Relaxed structures from a DFT study of the ligand transfer O* + CF4 → O-CF3* + F*, which hands F to a top Zr atom (originally bonded to 6 O) on bare monoclinic ZrO2(-111)

They can include metastable forms and reference structures, such as a clean host or a free molecule. Learned potentials proposed many of the starting structures, and made any amorphous part.

A slab (CF4O72Zr36), relaxed in r2SCAN+rVV10 with the first 36 atoms held:
113
Lattice="11.9703 0 0 -4.9808 11.1149 0 0 0 25" pbc="T T F"
O 8.003 3.232 6
O 2.352 6.937 6
O -3.298 10.642 6
O 10.682 0.442 6.446
O 5.031 4.147 6.446
O -0.619 7.852 6.446
O 4.436 0.532 6.537
O -1.214 4.237 6.537
O 5.106 7.942 6.537
O 8.232 0.659 6.927
Zr 9.528 2.347 6.899
O 2.582 4.364 6.927
Zr 3.877 6.052 6.899
O -3.069 8.069 6.927
Zr -1.773 9.757 6.899
O 1.8 2.027 7.142
O 8.12 5.732 7.142
O 2.47 9.437 7.142
Zr 3.832 2.599 7.155
Zr -1.819 6.304 7.155
Zr 4.501 10.009 7.155
Zr 6.307 0.128 7.431
Zr 0.589 0.353 7.428
Zr 0.657 3.833 7.431
Zr 6.909 4.058 7.428
Zr 6.976 7.538 7.431
Zr 1.258 7.763 7.428
O 5.876 2.143 7.948
O 0.226 5.848 7.948
O 6.546 9.553 7.948
O -0.562 2.257 8.149
O 5.758 5.962 8.149
O 0.108 9.667 8.149
O 8.593 3.098 8.498
O 2.943 6.803 8.498
O -2.708 10.508 8.498
O 3.775 2.954 9.137
O -1.875 6.658 9.139
O 4.444 10.366 9.138
O 6.694 0.216 9.512
O 1.041 3.92 9.51
O 7.363 7.624 9.511
O 0.24 0.303 9.737
O 6.561 4.006 9.738
O 0.911 7.712 9.736
Zr -0.109 5.772 10.05
Zr 6.21 9.478 10.048
Zr 5.542 2.068 10.05
O 4.253 0.471 10.206
O -1.4 4.177 10.209
O 4.92 7.882 10.201
Zr -0.278 2.291 10.291
Zr 6.042 5.994 10.289
Zr 0.392 9.699 10.29
Zr 8.617 3.605 10.521
Zr 2.967 7.314 10.518
Zr -2.683 11.018 10.517
O 9.74 1.721 10.606
O 4.09 5.426 10.605
O -1.563 9.131 10.6
Zr 8.447 0.126 10.759
Zr 2.798 3.831 10.756
Zr -2.851 7.537 10.756
O 1.779 1.891 11.07
O 8.1 5.593 11.072
O 2.449 9.301 11.07
O 7.297 1.979 11.303
O 1.646 5.684 11.297
O -4.003 9.389 11.296
O 4.559 2.941 11.663
O -1.082 6.652 11.668
O 5.232 10.351 11.666
O -0.25 2.803 12.313
O 6.068 6.511 12.309
O 0.41 10.194 12.313
O 8.902 3.639 12.671
O 3.252 7.348 12.658
O -2.396 11.052 12.657
O 8.106 0.048 12.858
O 2.464 3.756 12.858
O -3.186 7.462 12.855
Zr 1.434 1.84 13.379
Zr 7.686 2.063 13.387
Zr 7.754 5.545 13.374
Zr 2.036 5.772 13.377
Zr 2.103 9.25 13.383
Zr -3.614 9.474 13.376
Zr 4.508 3.299 13.644
O 6.533 3.874 13.638
Zr 5.182 10.707 13.646
O 0.226 0.164 13.662
Zr -1.14 7.006 13.651
O 0.895 7.575 13.677
O 5.752 1.534 13.862
Zr -1.181 3.552 13.914
O 0.11 5.24 13.886
Zr 5.135 7.256 13.91
O 6.434 8.941 13.89
Zr -0.518 10.962 13.907
O 9.586 1.634 14.238
O 3.903 5.368 14.274
O -1.747 9.071 14.276
O 3.309 1.751 14.365
O -2.34 5.466 14.355
O 3.98 9.16 14.364
O 0.34 2.662 14.812
O 6.657 6.361 14.808
O 1.01 10.084 14.811
F 7.57 2.452 16.12
F 9.454 3.445 16.56
C 8.565 2.566 17.018
F 9.131 1.398 17.201
F 8.058 3.012 18.146

A slab (CF4O72Zr36), relaxed in r2SCAN+rVV10 with the first 36 atoms held:
113
Lattice="11.9703 0 0 -4.9808 11.1149 0 0 0 25" pbc="T T F"
O 8.003 3.232 6
O 2.352 6.937 6
O -3.298 10.642 6
O 10.682 0.442 6.446
O 5.031 4.147 6.446
O -0.619 7.852 6.446
O 4.436 0.532 6.537
O -1.214 4.237 6.537
O 5.106 7.942 6.537
O 8.232 0.659 6.927
Zr 9.528 2.347 6.899
O 2.582 4.364 6.927
Zr 3.877 6.052 6.899
O -3.069 8.069 6.927
Zr -1.773 9.757 6.899
O 1.8 2.027 7.142
O 8.12 5.732 7.142
O 2.47 9.437 7.142
Zr 3.832 2.599 7.155
Zr -1.819 6.304 7.155
Zr 4.501 10.009 7.155
Zr 6.307 0.128 7.431
Zr 0.589 0.353 7.428
Zr 0.657 3.833 7.431
Zr 6.909 4.058 7.428
Zr 6.976 7.538 7.431
Zr 1.258 7.763 7.428
O 5.876 2.143 7.948
O 0.226 5.848 7.948
O 6.546 9.553 7.948
O -0.562 2.257 8.149
O 5.758 5.962 8.149
O 0.108 9.667 8.149
O 8.593 3.098 8.498
O 2.943 6.803 8.498
O -2.708 10.508 8.498
O 3.775 2.955 9.137
O -1.875 6.658 9.139
O 4.444 10.366 9.138
O 6.693 0.216 9.512
O 1.041 3.92 9.511
O 7.363 7.624 9.511
O 0.241 0.303 9.737
O 6.561 4.006 9.738
O 0.91 7.712 9.737
Zr -0.109 5.773 10.05
Zr 6.211 9.478 10.048
Zr 5.542 2.068 10.05
O 4.252 0.471 10.204
O -1.401 4.176 10.208
O 4.92 7.882 10.199
Zr -0.278 2.291 10.292
Zr 6.042 5.995 10.289
Zr 0.392 9.699 10.29
Zr 8.617 3.605 10.521
Zr 2.968 7.314 10.518
Zr -2.683 11.019 10.518
O 9.74 1.721 10.606
O 4.09 5.426 10.605
O -1.562 9.131 10.6
Zr 8.447 0.126 10.759
Zr 2.797 3.831 10.756
Zr -2.851 7.537 10.756
O 1.778 1.892 11.07
O 8.1 5.593 11.072
O 2.448 9.301 11.07
O 7.297 1.979 11.302
O 1.647 5.684 11.297
O -4.004 9.39 11.295
O 4.558 2.94 11.663
O -1.082 6.651 11.668
O 5.232 10.351 11.665
O -0.25 2.804 12.314
O 6.069 6.514 12.308
O 0.411 10.198 12.313
O 8.903 3.639 12.671
O 3.253 7.347 12.658
O -2.395 11.052 12.657
O 8.105 0.048 12.858
O 2.463 3.757 12.858
O -3.186 7.464 12.854
Zr 1.434 1.84 13.38
Zr 7.686 2.063 13.387
Zr 7.753 5.546 13.372
Zr 2.036 5.772 13.377
Zr 2.104 9.251 13.382
Zr -3.614 9.475 13.376
Zr 4.508 3.3 13.645
O 6.532 3.875 13.633
Zr 5.182 10.708 13.645
O 0.226 0.165 13.661
Zr -1.14 7.007 13.651
O 0.894 7.576 13.675
O 5.754 1.537 13.87
Zr -1.181 3.553 13.915
O 0.111 5.24 13.888
Zr 5.136 7.257 13.908
O 6.435 8.942 13.89
Zr -0.517 10.962 13.908
O 9.585 1.632 14.238
O 3.904 5.367 14.274
O -1.747 9.073 14.276
O 3.309 1.751 14.364
O -2.34 5.467 14.353
O 3.981 9.16 14.363
O 0.341 2.663 14.812
O 6.656 6.36 14.807
O 1.012 10.085 14.81
F 7.6 2.526 16.122
F 9.517 3.462 16.543
C 8.602 2.615 17.013
F 9.133 1.432 17.203
F 8.117 3.086 18.14

A slab (CF4O72Zr36), relaxed in r2SCAN+rVV10 with the first 36 atoms held:
113
Lattice="11.9703 0 0 -4.9808 11.1149 0 0 0 25" pbc="T T F"
O 8.003 3.232 6
O 2.352 6.937 6
O -3.298 10.642 6
O 10.682 0.442 6.446
O 5.031 4.147 6.446
O -0.619 7.852 6.446
O 4.436 0.532 6.537
O -1.214 4.237 6.537
O 5.106 7.942 6.537
O 8.232 0.659 6.927
Zr 9.528 2.347 6.899
O 2.582 4.364 6.927
Zr 3.877 6.052 6.899
O -3.069 8.069 6.927
Zr -1.773 9.757 6.899
O 1.8 2.027 7.142
O 8.12 5.732 7.142
O 2.47 9.437 7.142
Zr 3.832 2.599 7.155
Zr -1.819 6.304 7.155
Zr 4.501 10.009 7.155
Zr 6.307 0.128 7.431
Zr 0.589 0.353 7.428
Zr 0.657 3.833 7.431
Zr 6.909 4.058 7.428
Zr 6.976 7.538 7.431
Zr 1.258 7.763 7.428
O 5.876 2.143 7.948
O 0.226 5.848 7.948
O 6.546 9.553 7.948
O -0.562 2.257 8.149
O 5.758 5.962 8.149
O 0.108 9.667 8.149
O 8.593 3.098 8.498
O 2.943 6.803 8.498
O -2.708 10.508 8.498
O 3.775 2.953 9.139
O -1.877 6.656 9.138
O 4.444 10.362 9.139
O 6.692 0.214 9.511
O 1.042 3.92 9.512
O 7.362 7.624 9.511
O 0.241 0.303 9.737
O 6.561 4.006 9.738
O 0.91 7.711 9.736
Zr 5.541 2.068 10.05
Zr -0.109 5.773 10.049
Zr 6.211 9.478 10.049
O 4.251 0.472 10.209
O -1.398 4.176 10.211
O 4.921 7.881 10.208
Zr -0.279 2.29 10.295
Zr 6.042 5.994 10.29
Zr 0.391 9.699 10.29
Zr 8.618 3.606 10.52
Zr 2.967 7.312 10.518
Zr -2.684 11.018 10.517
O 9.737 1.72 10.6
O 4.088 5.425 10.601
O -1.563 9.131 10.599
Zr 8.448 0.124 10.757
Zr 2.799 3.83 10.757
Zr -2.852 7.536 10.757
O 1.778 1.892 11.07
O 8.099 5.595 11.072
O 2.447 9.299 11.07
O 7.297 1.978 11.298
O 1.646 5.683 11.297
O -4.005 9.39 11.296
O 4.567 2.945 11.669
O -1.083 6.654 11.666
O 5.235 10.356 11.668
O -0.267 2.78 12.321
O 6.061 6.493 12.313
O 0.41 10.195 12.314
O 8.902 3.639 12.665
O 3.248 7.344 12.659
O -2.401 11.05 12.657
O 8.109 0.045 12.856
O 2.463 3.753 12.857
O -3.189 7.462 12.854
Zr 1.433 1.837 13.377
Zr 7.685 2.06 13.377
Zr 7.752 5.543 13.379
Zr 2.032 5.767 13.378
Zr 2.1 9.246 13.382
Zr -3.618 9.475 13.377
Zr -1.143 7.004 13.649
O 0.223 0.162 13.68
Zr 4.51 3.295 13.652
O 6.543 3.866 13.675
O 0.892 7.57 13.68
Zr 5.177 10.706 13.651
O 5.758 1.53 13.877
Zr -1.189 3.547 13.928
O 0.103 5.233 13.873
Zr 5.132 7.253 13.909
O 6.426 8.939 13.875
Zr -0.519 10.958 13.91
O 9.555 1.645 14.268
O 3.9 5.363 14.276
O -1.75 9.071 14.275
O 3.311 1.748 14.362
O -2.343 5.467 14.355
O 3.978 9.158 14.364
O 0.357 2.67 14.81
O 6.657 6.37 14.808
O 1.007 10.075 14.81
F 10.164 3.531 16.547
F -0.139 4.827 17.045
C -0.921 3.87 17.507
F -0.215 2.816 17.838
F -1.598 4.309 18.551

A slab (CF4O72Zr36), relaxed in r2SCAN+rVV10 with the first 36 atoms held:
113
Lattice="11.9703 0 0 -4.9808 11.1149 0 0 0 25" pbc="T T F"
O 8.003 3.232 6
O 2.352 6.937 6
O -3.298 10.642 6
O 10.682 0.442 6.446
O 5.031 4.147 6.446
O -0.619 7.852 6.446
O 4.436 0.532 6.537
O -1.214 4.237 6.537
O 5.106 7.942 6.537
O 8.232 0.659 6.927
Zr 9.528 2.347 6.899
O 2.582 4.364 6.927
Zr 3.877 6.052 6.899
O -3.069 8.069 6.927
Zr -1.773 9.757 6.899
O 1.8 2.027 7.142
O 8.12 5.732 7.142
O 2.47 9.437 7.142
Zr 3.832 2.599 7.155
Zr -1.819 6.304 7.155
Zr 4.501 10.009 7.155
Zr 6.307 0.128 7.431
Zr 0.589 0.353 7.428
Zr 0.657 3.833 7.431
Zr 6.909 4.058 7.428
Zr 6.976 7.538 7.431
Zr 1.258 7.763 7.428
O 5.876 2.143 7.948
O 0.226 5.848 7.948
O 6.546 9.553 7.948
O -0.562 2.257 8.149
O 5.758 5.962 8.149
O 0.108 9.667 8.149
O 8.593 3.098 8.498
O 2.943 6.803 8.498
O -2.708 10.508 8.498
O 3.772 2.948 9.139
O -1.884 6.623 9.138
O 4.442 10.362 9.136
O 6.693 0.214 9.514
O 1.038 3.915 9.526
O 7.359 7.625 9.507
O 0.245 0.318 9.742
O 6.561 4.004 9.734
O 0.91 7.705 9.733
Zr 5.54 2.069 10.049
Zr 6.207 9.481 10.046
Zr -0.102 5.773 10.056
O 4.262 0.467 10.22
O 4.916 7.886 10.21
O -1.383 4.168 10.296
Zr 6.048 5.997 10.282
Zr 0.396 9.693 10.289
Zr -0.29 2.3 10.367
Zr 8.613 3.599 10.518
Zr 2.962 7.304 10.527
Zr -2.681 10.996 10.48
O 9.725 1.725 10.591
O 4.093 5.427 10.592
O -1.571 9.133 10.556
Zr -2.855 7.542 10.747
Zr 8.445 0.119 10.757
Zr 2.808 3.853 10.755
O 1.802 1.881 11.075
O 8.102 5.586 11.065
O 2.447 9.286 11.058
O 7.301 1.986 11.304
O 1.644 5.676 11.319
O -4.005 9.407 11.283
O -1.065 6.707 11.642
O 4.568 2.947 11.661
O 5.246 10.378 11.656
O 6.072 6.526 12.286
O 0.384 10.124 12.325
O -0.251 2.622 12.445
O -2.403 11.053 12.623
O 8.914 3.642 12.701
O 3.21 7.326 12.669
O 8.059 0.002 12.829
O 2.455 3.724 12.848
O -3.195 7.493 12.818
Zr 1.522 1.734 13.228
Zr 7.683 2.022 13.381
Zr 7.719 5.562 13.364
Zr 2.017 5.715 13.435
Zr 2.104 9.209 13.38
Zr -3.623 9.473 13.38
Zr 4.526 3.298 13.644
O 6.547 3.854 13.627
Zr -1.136 7.029 13.623
Zr 5.182 10.702 13.64
O 0.275 0.184 13.788
O 0.037 5.177 13.792
O 0.907 7.519 13.763
O 6.439 8.939 13.841
O 5.766 1.513 13.889
Zr 5.117 7.255 13.887
Zr -0.5 10.931 13.93
Zr -1.373 3.635 14.017
O 9.578 1.537 14.134
O 3.996 5.355 14.161
O 3.313 1.72 14.324
O -2.38 5.566 14.275
O -1.751 9.088 14.267
O 3.984 9.147 14.345
O 6.64 6.38 14.791
O 1.02 10.059 14.813
O 0.577 2.771 15.003
F 2.047 4.389 15.577
F 9.939 3.472 15.823
C 1.145 3.346 16.012
F 1.929 2.544 16.739
F 0.325 3.98 16.843

A slab (CF4O72Zr36), relaxed in r2SCAN+rVV10 with the first 36 atoms held:
113
Lattice="11.9703 0 0 -4.9808 11.1149 0 0 0 25" pbc="T T F"
O 8.003 3.232 6
O 2.352 6.937 6
O -3.298 10.642 6
O 10.682 0.442 6.446
O 5.031 4.147 6.446
O -0.619 7.852 6.446
O 4.436 0.532 6.537
O -1.214 4.237 6.537
O 5.106 7.942 6.537
O 8.232 0.659 6.927
Zr 9.528 2.347 6.899
O 2.582 4.364 6.927
Zr 3.877 6.052 6.899
O -3.069 8.069 6.927
Zr -1.773 9.757 6.899
O 1.8 2.027 7.142
O 8.12 5.732 7.142
O 2.47 9.437 7.142
Zr 3.832 2.599 7.155
Zr -1.819 6.304 7.155
Zr 4.501 10.009 7.155
Zr 6.307 0.128 7.431
Zr 0.589 0.353 7.428
Zr 0.657 3.833 7.431
Zr 6.909 4.058 7.428
Zr 6.976 7.538 7.431
Zr 1.258 7.763 7.428
O 5.876 2.143 7.948
O 0.226 5.848 7.948
O 6.546 9.553 7.948
O -0.562 2.257 8.149
O 5.758 5.962 8.149
O 0.108 9.667 8.149
O 8.593 3.098 8.498
O 2.943 6.803 8.498
O -2.708 10.508 8.498
O 3.776 2.955 9.137
O -1.881 6.633 9.138
O 4.445 10.368 9.135
O 6.695 0.216 9.512
O 1.039 3.918 9.524
O 7.363 7.625 9.508
O 0.243 0.315 9.748
O 6.561 4.007 9.734
O 0.908 7.708 9.732
Zr 5.542 2.07 10.048
Zr 6.209 9.485 10.049
Zr -0.105 5.776 10.051
O 4.258 0.469 10.202
O 4.92 7.884 10.195
O -1.39 4.171 10.268
Zr 6.047 6 10.285
Zr 0.397 9.698 10.288
Zr -0.287 2.306 10.367
Zr 8.616 3.604 10.521
Zr 2.968 7.314 10.519
Zr -2.679 10.995 10.484
O 9.732 1.727 10.612
O 4.094 5.428 10.598
O -1.564 9.129 10.573
Zr 2.809 3.85 10.748
Zr -2.854 7.538 10.748
Zr 8.448 0.122 10.756
O 1.809 1.88 11.062
O 8.095 5.59 11.068
O 2.447 9.292 11.055
O 7.303 1.991 11.299
O 1.647 5.684 11.3
O -4.002 9.399 11.283
O 4.565 2.945 11.66
O -1.072 6.675 11.658
O 5.227 10.351 11.661
O 6.058 6.528 12.299
O 0.402 10.176 12.313
O -0.218 2.702 12.423
O -2.385 11.054 12.629
O 8.919 3.659 12.707
O 3.242 7.336 12.658
O 8.068 0.016 12.832
O 2.454 3.735 12.846
O -3.203 7.488 12.821
Zr 1.528 1.74 13.218
Zr 7.684 2.04 13.372
Zr 7.724 5.564 13.363
Zr 2.015 5.743 13.386
Zr 2.112 9.229 13.372
Zr -3.629 9.467 13.375
O 0.246 0.166 13.615
Zr 4.521 3.308 13.644
O 6.538 3.867 13.612
Zr -1.138 7.041 13.636
Zr 5.177 10.718 13.647
O 0.897 7.544 13.682
O 5.775 1.527 13.907
O 0.105 5.172 13.919
Zr 5.119 7.267 13.909
O 6.439 8.94 13.892
Zr -0.493 10.949 13.923
Zr -1.34 3.634 14.043
O 9.569 1.574 14.133
O 3.332 1.742 14.298
O 3.893 5.35 14.258
O -2.365 5.561 14.273
O -1.743 9.075 14.251
O 3.98 9.154 14.349
O 6.63 6.362 14.798
O 1.018 10.054 14.805
O 0.471 2.505 14.995
F 10.114 3.535 15.896
C 0.45 1.837 16.13
F 1.502 0.96 16.211
F 11.318 1.058 16.286
F 0.53 2.625 17.203

A slab (CF4O72Zr36), relaxed in r2SCAN+rVV10 with the first 36 atoms held:
113
Lattice="11.9703 0 0 -4.9808 11.1149 0 0 0 25" pbc="T T F"
O 8.003 3.232 6
O 2.352 6.937 6
O -3.298 10.642 6
O 10.682 0.442 6.446
O 5.031 4.147 6.446
O -0.619 7.852 6.446
O 4.436 0.532 6.537
O -1.214 4.237 6.537
O 5.106 7.942 6.537
O 8.232 0.659 6.927
Zr 9.528 2.347 6.899
O 2.582 4.364 6.927
Zr 3.877 6.052 6.899
O -3.069 8.069 6.927
Zr -1.773 9.757 6.899
O 1.8 2.027 7.142
O 8.12 5.732 7.142
O 2.47 9.437 7.142
Zr 3.832 2.599 7.155
Zr -1.819 6.304 7.155
Zr 4.501 10.009 7.155
Zr 6.307 0.128 7.431
Zr 0.589 0.353 7.428
Zr 0.657 3.833 7.431
Zr 6.909 4.058 7.428
Zr 6.976 7.538 7.431
Zr 1.258 7.763 7.428
O 5.876 2.143 7.948
O 0.226 5.848 7.948
O 6.546 9.553 7.948
O -0.562 2.257 8.149
O 5.758 5.962 8.149
O 0.108 9.667 8.149
O 8.593 3.098 8.498
O 2.943 6.803 8.498
O -2.708 10.508 8.498
O 3.772 2.948 9.139
O -1.884 6.622 9.138
O 4.442 10.361 9.136
O 6.692 0.214 9.514
O 1.038 3.915 9.527
O 7.359 7.625 9.507
O 0.245 0.318 9.742
O 6.561 4.004 9.734
O 0.909 7.704 9.733
Zr 5.54 2.069 10.049
Zr 6.207 9.481 10.046
Zr -0.101 5.773 10.055
O 4.262 0.467 10.22
O 4.916 7.885 10.21
O -1.383 4.167 10.296
Zr 6.048 5.997 10.282
Zr 0.396 9.693 10.288
Zr -0.291 2.3 10.367
Zr 8.613 3.599 10.518
Zr 2.962 7.304 10.527
Zr -2.681 10.997 10.48
O 9.725 1.724 10.591
O 4.093 5.427 10.592
O -1.572 9.133 10.556
Zr -2.855 7.542 10.747
Zr 8.445 0.119 10.757
Zr 2.808 3.852 10.755
O 1.803 1.881 11.075
O 8.102 5.586 11.065
O 2.447 9.286 11.057
O 7.302 1.986 11.304
O 1.644 5.676 11.319
O -4.006 9.407 11.283
O -1.065 6.706 11.642
O 4.568 2.947 11.662
O 5.246 10.378 11.656
O 6.072 6.526 12.286
O 0.384 10.124 12.325
O -0.25 2.622 12.445
O -2.403 11.053 12.623
O 8.914 3.642 12.701
O 3.21 7.327 12.669
O 8.059 0.001 12.828
O 2.454 3.723 12.848
O -3.195 7.493 12.818
Zr 1.522 1.735 13.229
Zr 7.684 2.022 13.381
Zr 7.719 5.562 13.365
Zr 2.017 5.715 13.434
Zr 2.104 9.21 13.38
Zr -3.623 9.473 13.379
Zr 4.526 3.298 13.644
O 6.547 3.854 13.628
Zr -1.137 7.029 13.623
Zr 5.182 10.702 13.64
O 0.275 0.184 13.789
O 0.037 5.176 13.793
O 0.906 7.519 13.763
O 6.438 8.939 13.841
O 5.766 1.513 13.889
Zr 5.117 7.255 13.887
Zr -0.5 10.931 13.929
Zr -1.372 3.636 14.017
O 9.577 1.537 14.134
O 3.996 5.355 14.161
O 3.313 1.72 14.324
O -2.379 5.566 14.275
O -1.751 9.087 14.266
O 3.984 9.147 14.345
O 6.64 6.38 14.791
O 1.02 10.059 14.812
O 0.577 2.77 15.003
F 2.05 4.385 15.578
F 9.937 3.472 15.822
C 1.145 3.346 16.012
F 1.925 2.543 16.743
F 0.324 3.984 16.84

A slab (CF4O72Zr36), relaxed in r2SCAN+rVV10 with the first 36 atoms held:
113
Lattice="11.9703 0 0 -4.9808 11.1149 0 0 0 25" pbc="T T F"
O 8.003 3.232 6
O 2.352 6.937 6
O -3.298 10.642 6
O 10.682 0.442 6.446
O 5.031 4.147 6.446
O -0.619 7.852 6.446
O 4.436 0.532 6.537
O -1.214 4.237 6.537
O 5.106 7.942 6.537
O 8.232 0.659 6.927
Zr 9.528 2.347 6.899
O 2.582 4.364 6.927
Zr 3.877 6.052 6.899
O -3.069 8.069 6.927
Zr -1.773 9.757 6.899
O 1.8 2.027 7.142
O 8.12 5.732 7.142
O 2.47 9.437 7.142
Zr 3.832 2.599 7.155
Zr -1.819 6.304 7.155
Zr 4.501 10.009 7.155
Zr 6.307 0.128 7.431
Zr 0.589 0.353 7.428
Zr 0.657 3.833 7.431
Zr 6.909 4.058 7.428
Zr 6.976 7.538 7.431
Zr 1.258 7.763 7.428
O 5.876 2.143 7.948
O 0.226 5.848 7.948
O 6.546 9.553 7.948
O -0.562 2.257 8.149
O 5.758 5.962 8.149
O 0.108 9.667 8.149
O 8.593 3.098 8.498
O 2.943 6.803 8.498
O -2.708 10.508 8.498
O 3.772 2.948 9.139
O -1.884 6.622 9.138
O 4.442 10.361 9.136
O 6.692 0.214 9.514
O 1.038 3.915 9.526
O 7.359 7.625 9.507
O 0.245 0.318 9.742
O 6.561 4.004 9.734
O 0.909 7.704 9.733
Zr 5.54 2.069 10.049
Zr 6.207 9.481 10.046
Zr -0.101 5.773 10.056
O 4.262 0.467 10.22
O 4.916 7.885 10.21
O -1.383 4.168 10.297
Zr 6.048 5.997 10.282
Zr 0.396 9.693 10.289
Zr -0.29 2.3 10.367
Zr 8.613 3.599 10.518
Zr 2.962 7.304 10.527
Zr -2.681 10.997 10.48
O 9.725 1.724 10.592
O 4.093 5.427 10.592
O -1.571 9.133 10.556
Zr -2.855 7.542 10.747
Zr 8.445 0.119 10.757
Zr 2.808 3.853 10.755
O 1.802 1.881 11.075
O 8.102 5.586 11.065
O 2.447 9.286 11.058
O 7.301 1.986 11.304
O 1.644 5.676 11.319
O -4.006 9.407 11.283
O -1.065 6.707 11.642
O 4.568 2.947 11.661
O 5.246 10.378 11.656
O 6.072 6.526 12.286
O 0.383 10.123 12.325
O -0.251 2.621 12.445
O -2.403 11.053 12.623
O 8.914 3.642 12.701
O 3.21 7.326 12.67
O 8.059 0.001 12.829
O 2.454 3.723 12.848
O -3.194 7.494 12.818
Zr 1.523 1.734 13.228
Zr 7.683 2.022 13.381
Zr 7.719 5.562 13.364
Zr 2.016 5.715 13.436
Zr 2.104 9.209 13.38
Zr -3.623 9.473 13.38
Zr 4.527 3.297 13.644
O 6.547 3.853 13.627
Zr -1.137 7.028 13.622
Zr 5.182 10.702 13.64
O 0.275 0.184 13.789
O 0.035 5.177 13.79
O 0.906 7.518 13.765
O 6.439 8.939 13.841
O 5.766 1.513 13.889
Zr 5.117 7.255 13.887
Zr -0.501 10.931 13.93
Zr -1.373 3.635 14.016
O 9.578 1.537 14.134
O 3.998 5.354 14.16
O 3.313 1.72 14.324
O -2.38 5.566 14.275
O -1.752 9.088 14.267
O 3.984 9.146 14.345
O 6.641 6.38 14.791
O 1.02 10.059 14.813
O 0.578 2.773 15.004
F 2.043 4.4 15.573
F 9.94 3.472 15.823
C 1.145 3.351 16.01
F 1.935 2.554 16.737
F 0.325 3.983 16.843

A slab (CF4O72Zr36), relaxed in r2SCAN+rVV10 with the first 36 atoms held:
113
Lattice="11.9703 0 0 -4.9808 11.1149 0 0 0 25" pbc="T T F"
O 8.003 3.232 6
O 2.352 6.937 6
O -3.298 10.642 6
O 10.682 0.442 6.446
O 5.031 4.147 6.446
O -0.619 7.852 6.446
O 4.436 0.532 6.537
O -1.214 4.237 6.537
O 5.106 7.942 6.537
O 8.232 0.659 6.927
Zr 9.528 2.347 6.899
O 2.582 4.364 6.927
Zr 3.877 6.052 6.899
O -3.069 8.069 6.927
Zr -1.773 9.757 6.899
O 1.8 2.027 7.142
O 8.12 5.732 7.142
O 2.47 9.437 7.142
Zr 3.832 2.599 7.155
Zr -1.819 6.304 7.155
Zr 4.501 10.009 7.155
Zr 6.307 0.128 7.431
Zr 0.589 0.353 7.428
Zr 0.657 3.833 7.431
Zr 6.909 4.058 7.428
Zr 6.976 7.538 7.431
Zr 1.258 7.763 7.428
O 5.876 2.143 7.948
O 0.226 5.848 7.948
O 6.546 9.553 7.948
O -0.562 2.257 8.149
O 5.758 5.962 8.149
O 0.108 9.667 8.149
O 8.593 3.098 8.498
O 2.943 6.803 8.498
O -2.708 10.508 8.498
O 3.77 2.929 9.147
O -1.876 6.63 9.135
O 4.431 10.324 9.134
O 6.686 0.205 9.508
O 1.028 3.92 9.519
O 7.358 7.614 9.508
O 0.235 0.306 9.737
O 6.571 3.999 9.747
O 0.912 7.698 9.731
Zr 6.219 9.478 10.046
Zr 5.54 2.067 10.072
Zr -0.107 5.763 10.053
O 4.267 0.477 10.265
Zr -0.288 2.294 10.346
O -1.402 4.174 10.303
Zr 6.048 5.977 10.295
O 4.951 7.866 10.306
Zr 0.398 9.682 10.282
Zr 8.604 3.585 10.535
O 4.07 5.417 10.525
Zr 2.97 7.288 10.516
O -1.566 9.134 10.549
Zr -2.688 11.024 10.504
O 9.703 1.726 10.568
Zr 8.445 0.115 10.736
Zr -2.838 7.544 10.726
Zr 2.803 3.824 10.757
O 1.778 1.894 11.061
O 8.133 5.604 11.07
O 2.453 9.274 11.066
O 7.297 1.951 11.315
O 1.645 5.665 11.311
O -3.989 9.393 11.27
O 5.249 10.406 11.625
O 4.595 3.03 11.693
O -1.052 6.708 11.651
O 0.374 10.065 12.319
O -0.345 2.61 12.385
O 5.992 6.185 12.359
O -2.43 11.032 12.635
O 3.237 7.298 12.658
O 8.672 3.645 12.77
O -3.204 7.458 12.824
O 3.096 11.084 12.827
O 2.429 3.704 12.866
Zr 1.33 1.789 13.375
Zr 7.741 1.923 13.425
Zr 7.838 5.624 13.385
Zr 2.009 5.729 13.399
Zr 2.105 9.202 13.378
Zr -3.611 9.469 13.362
Zr -1.102 7.029 13.634
O 6.393 8.828 13.613
Zr 5.187 10.622 13.616
O 5.708 1.558 13.664
Zr 4.348 3.226 13.707
O 0.239 0.06 13.845
O 0.929 7.544 13.779
O 0.091 5.211 13.857
Zr 5.116 7.199 13.887
Zr -0.513 10.937 13.881
O 9.617 1.475 14.126
Zr -1.219 3.536 14.183
O 3.875 5.3 14.289
O -2.32 5.574 14.317
O -1.737 9.067 14.251
O 3.269 1.689 14.364
O 6.678 3.814 14.43
O 3.987 9.097 14.364
O 0.441 2.694 14.848
O 6.696 6.438 14.791
O 1.042 10.141 14.785
C 6.593 3.48 15.695
F 7.248 2.278 15.903
F 9.82 3.459 15.885
F 5.259 3.211 16.014
F 7.037 4.327 16.58
